crystal & symmetry & system & method & E$_{vac}$ − E$_{VBM}$ [eV] \\
\hline
Ba$_4$InNbO$_8$ & Cmmm & (1 0 0) surface, terminated by 2 O over Ba$_4$InNbO$_4$, from the bulk band edges & DFT-r2SCAN & 5.32 \\
Ba$_2$SrO$_3$ & P$\bar{3}$m1 & (10$\bar{1}$1) surface, terminated by half a layer of Ba over O and Sr, from the bulk band edges & DFT-HSE06 & 3.72 \\